Computed values

Formula; Case; Theory; Remark; Quadrupole coupling C_Q of ⁶⁷Zn [MHz]; Field-gradient asymmetry η
amorphous InGaZnO4; "Zn atom (bonded to 5 O; to 4 O without the defect; 2.70 Å from the defect) at interstitial H (charge -1; as a hydroxyl; nearest metals Zn at 2.4 Å, Ga at 2.4 Å, Zn at 2.7 Å, In at 3.1 Å and In at 3.3 Å)"; DFT-r2SCAN; "such values missed their lab check; a learned potential made the glass; metals trap two of the electrons, and in HSE06 such forms are almost never as stable as charge +1; includes a lasting rearrangement of the glass"; -28.9; 0.70